* IrAl (Pm-3m), slip by 1/2[1-11] on (110), under 2% tensile biaxial strain in the plane: PBEsol on r2SCAN geometries (remark: not checked against measurements) generalized stacking fault energy (GSFE) at the end of the slip path, relaxed only normal to the fault plane 1540 mJ/m²
* Pt3Ti (Pm-3m), slip by 1/6[11-2] on (111), between atomic planes 2.26 Å apart: LDA on r2SCAN geometries (remark: not checked against measurements) generalized stacking fault energy (GSFE) at the end of the slip path, relaxed only normal to the fault plane 607 mJ/m²
* CuAu (P4/mmm), slip by 1/6[11-2] on the (111) plane: RPBE on r2SCAN geometries (remark: not checked against measurements) generalized stacking fault energy (GSFE) at the end of the slip path, relaxed only normal to the fault plane 175 mJ/m²